{"formula": "Ga2BiSbS4", "sg": "P2", "xc": "PET-OMat-S (machine-learned potential)", "remark": "doubtful: the cell and its end members may not have kept one structure", "ΔE_mix vs. P2/c GaBiS2 and P2/c GaSbS2 [meV atom⁻¹]": -3.125}